With r²SCAN, we obtain for Co1 H2 O2 (P-3m1) (-1.5% biaxial strain in the (0001) plane, other dimensions held) a net magnetic moment of 0.60 μB per atom.
Calculations on Cr1 Nb1 O6 Pb1 Sr1 (F-43m) (-2.25% biaxial strain in the (001) plane) with HSE yield a net magnetic moment of 0.30 μB per atom.
Calculations on MnPS3 (C2/m) (+2.4% biaxial strain in the (001) plane) with HSE yield a net magnetic moment of 0.00 μB per atom.
With r²SCAN, we obtain for GdCu (Pm-3m) a net magnetic moment of 3.63 μB per atom.
With PBE+U, we obtain for Ag1 O15 V6 (Cm) a net magnetic moment of 0.04 μB per atom.
With GGA-PBE, we obtain for Co1 Fe6 Pt1 (P4/mmm) (+3% biaxial strain in the (001) plane) a net magnetic moment of 2.27 μB per atom.
With LAK, we obtain for CrMnPGe (Cm) (-3% uniaxial strain along [100]) (remark: doubtful) a net magnetic moment of 0.00 μB per atom.
With GGA-PBEsol, we obtain for B4 Fe3 Pt1 (Pm) a net magnetic moment of 0.26 μB per atom.
With vdW-DF, we obtain for Al4 Cd1 Cu1 O8 (F-43m) a net magnetic moment of 0.07 μB per atom.
Calculations on ordered ZnMnAs0.5Sb0.5 (P4mm) with GGA-PBEsol yield a net magnetic moment of 0.04 μB per atom.
With GGA-PBEsol, we obtain for Mn1 O3 P1 (P4mm) (at 5 GPa) a net magnetic moment of 0.55 μB per atom.
Calculations on K2NiF4-type La2CoO4 (spins ferromagnetic) with GGA-PBE yield a net magnetic moment of 0.23 μB per atom.
Calculations on NiSnV2O8 (C2/m) with LDA yield a net magnetic moment of 0.17 μB per atom.
Calculations on NbVSe5 (Cm) with GGA-PBEsol yield a net magnetic moment of 0.11 μB per atom.
Calculations on Co1 Ni1 Ru1 (P3m1) with GGA-PBEsol yield a net magnetic moment of 0.00 μB per atom.
With RPBE, we obtain for SrMnO3 (I4/mcm) (on the lattice of CaMnO3) a net magnetic moment of 0.00 μB per atom.
Calculations on Al9 Co2 Eu1 (P6/mmm) (at 5 GPa) with GGA-PBEsol yield a net magnetic moment of 0.58 μB per atom.
With PBE0, we obtain for Bi2 Fe1 La1 O6 (R3) (at 15 GPa) a net magnetic moment of 0.50 μB per atom.
With vdW-DF, we obtain for Ge2 Pd3 Pt1 V2 (Pm) a net magnetic moment of 0.33 μB per atom.
With r²SCAN, we obtain for Ca1 Cr1 F6 K1 (P321) a net magnetic moment of 0.33 μB per atom.
With GGA-PBE, we obtain for Ge1 Te4 V2 (I-4m2) (on the lattice of GeSb2Te4) a net magnetic moment of 0.57 μB per atom.
With r²SCAN, we obtain for NaFeF3 (Cmcm) (spins alternating (010) planes) a net magnetic moment of 0.00 μB per atom.
Calculations on Pd2 Rh1 Sn1 V2 (P-3m1) with GGA-PBE yield a net magnetic moment of 0.69 μB per atom.
Calculations on Cr1 Nb2 O7 (Cm) with PBE+U yield a net magnetic moment of 0.20 μB per atom.
With WC, we obtain for WMn2Al (Fm-3m) a net magnetic moment of 0.23 μB per atom.
Calculations on Al1 F5 Fe1 (Immm) (+0.75% uniaxial strain along [010]) with vdW-DF2 yield a net magnetic moment of 0.57 μB per atom.
With GGA-PBE, we obtain for Co3 Fe2 Ni3 (Pmmm) (-2.4% uniaxial strain along [100]) a net magnetic moment of 1.50 μB per atom.
Calculations on ScCrGa2 (P4/mmm) with GGA-PBEsol (remark: not the ground state) yield a net magnetic moment of 0.71 μB per atom.
Calculations on Fe3 O6 Ti1 (R3) (+2% biaxial strain in the (0001) plane) with LDA yield a net magnetic moment of 0.40 μB per atom.
With r²SCAN, we obtain for Lu3 Ni1 O6 (Cmc2_1) a net magnetic moment of 0.30 μB per atom.
With WC, we obtain for Co3 N1 Pb1 (Pm-3m) a net magnetic moment of 0.58 μB per atom.
Calculations on O6 Pb2 Ta1 Ti1 (P4/mmm) (+1% uniaxial strain along [100], other dimensions held) with GGA-PBEsol (remark: doubtful) yield a net magnetic moment of 0.06 μB per atom.